Computed values

Formula	Method	Remark	Result
reaction MoCp(CO)2(NO)* → Mo(CO)2(NO)* + (Cp)* on Mo(110)	rev-vdW-DF2	this method missed its lab check; it probably has a faster way to split; DFT didn't follow the whole path	forward barrier E_a,fwd, referenced to the adsorbed reactant 2.74 eV; energy of the activated complex relative to the reactant in the gas phase -3.40 eV
decomposition of surface-bound CHCHCHCHCCHC to surface-bound CCHCHCHCCHC and hydrogen adatom on Ni(111)	RPBE//rev-vdW-DF2	-	forward barrier E_a,fwd, referenced to the adsorbed reactant 0.53 eV